According to PBEsol + Boltzmann transport, bcc Mo(110) roughened by 0.25 monolayer of its own atoms on random lattice sites (mean of 2 samples, 112 Å² surface cell) (remark: the same calculation in r2SCAN missed its lab check) has a diffusivity of surface scattering, 1 - p (0 if perfectly specular) of 0.744, a ⟨Δρ·d⟩ per surface, average over current directions, thick film of 7.62 μΩ cm nm, an excess resistivity × film thickness per surface, thick-film limit, for current flow along [001] of 8.80 μΩ cm nm and an excess resistivity × film thickness per surface, thick-film limit, for current flow along [1-10] of 6.44 μΩ cm nm. According to PBEsol on r2SCAN geometries, B_Ta in a-Ru50Ta50 (mean over sites) (remark: not checked against measurements; a learned potential made the glass; only 2 sites gave a value) has a site-substitution energy against elemental bulk B and Ta of 1.07 eV. According to transition-state theory on r2SCAN+rVV10, HfCl4 adsorbed on clean, unfunctionalized surface of amorphous HfO2 (1.19 nm² cell, gas at 10 Pa) (remark: one patch of a glass that a learned potential made; the adsorbed molecule has a nearly broken bond) has a log10 of the equilibrium fractional coverage by the intact molecule at 250 °C, ignoring reactions of 0.0. At the r2SCAN level, an In atom (bonded to 6 O; 3.70 Å from the defect) at an O vacancy (charge 0; the missing O was bonded to 3 In; nearest metals In at 1.5 Å, In at 1.8 Å, In at 3.0 Å, In at 3.6 Å and In at 3.7 Å) in In2O3 with an amorphous structure (remark: such values missed their lab check, which had only other elements; a learned potential made the glass) shows a ¹¹⁵In quadrupole coupling C_Q (eQV_zz/h) of 106 MHz and a quadrupolar asymmetry parameter ηQ of 0.50. At the HSE06 level, Y3Zn11 (#71) (r2SCAN structure, axes a < b < c) shows an areal ballistic conductance for transport normal to the (001) plane of 0.407 ×10¹⁵ S/m², an areal ballistic conductance for transport normal to the (100) plane of 0.561 ×10¹⁵ S/m², an areal ballistic conductance for transport normal to the (010) plane of 0.384 ×10¹⁵ S/m², an areal ballistic conductance for transport normal to the (110) plane of 0.540 ×10¹⁵ S/m², an areal ballistic conductance for transport normal to the (101) plane of 0.552 ×10¹⁵ S/m² and an areal ballistic conductance for transport normal to the (011) plane of 0.409 ×10¹⁵ S/m². According to RPBE on rescaled r2SCAN geometries, a suspended (010)-oriented film, 1.84 nm in thickness, of nickel monosilicide (#62) (11 atomic layers, with 3.5 H atoms/nm² adsorbed in an ordered layer on the top face, 300 K, current along [100]) (remark: not checked against measurements) has a ballistic conductance per unit width of 11.7 G₀/nm, an area-specific ballistic conductance G_bal/A of 0.486 ×10¹⁵ S/m², a ballistic G/A as a fraction of the bulk value of 0.762, a CRTA conductivity divided by the bulk value at identical τ of 0.552 and a ballistic conductance relative to the clean film along the same crystal direction of 0.822. At the r2SCAN+rVV10 level, Pd on Ge's site in alpha-GeTe (R3m) (remark: this charge state isn't settled) shows a Bader charge on Pd for defect charge state q = 0 of 0.02 e, a Bader charge on Pd for defect charge state q = -1 of -0.06 e and a Bader charge on Pd for defect charge state q = -2 of -0.16 e. According to RPBE//rev-vdW-DF2, the reaction CH3N(CH)CH3* → CH3N(C)CH3* + H* on Al/Ni-terminated NiAl(110) has an Ea from the adsorbed reactant of 0.58 eV. According to RPBE + harmonic transition-state theory on rescaled rev-vdW-DF2 geometries and vibrations, F in-diffusion at Si-terminated C54 TiSi2(111) (axes a < b < c, the most weakly bound atom of an adsorbed layer of 10.3 F atoms/nm² (7 per cell), with the others left on the surface, from its most stable site on the surface to that up to 2.15 Å deep) (remark: not checked against measurements; the clean surface is partly reconstructed; the layer reconstructs the surface, and other reconstructions may be lower; a whole plane shifted sideways, so it may depend on the slab's size; the saddle leads to a state with a displaced host atom) has a log₁₀(k/s⁻¹) at 200 °C of -31.7, a log₁₀(k/s⁻¹) at 300 °C of -23.9 and a log₁₀(k/s⁻¹) at 400 °C of -18.4. According to PBEsol on r2SCAN+rVV10 geometries, an antipolar o-ZrO2 (211) film (Pbca, freestanding, 5 cation layers thick) (indexed on a 10.1 × 5.3 × 5.1 Å cell, with 4 H2O taken up on each face per 91 Å² cell) (remark: not checked against measurements) has an energy measured from the monoclinic (P21/c) bulk and a reservoir of free H2O at 0 K of 116.6 meV per cation and a bulk energy of the parent phase with respect to monoclinic P21/c bulk of 41.0 meV per cation. At the rev-vdW-DF2 level, the Sn_W defect 4.4 Å below the W(110) surface (remark: this method missed its lab check on pure metals) shows a substitutional energy of Sn at the W site (reference states: crystalline α-Sn and W) of 1.79 eV. At the ωB97X-D3(BJ) level, gaseous BCl(NEtMe)⁻ (singlet, anion of: chloro(ethylmethylamido)boron) shows a zero-point energy of 3.108 eV.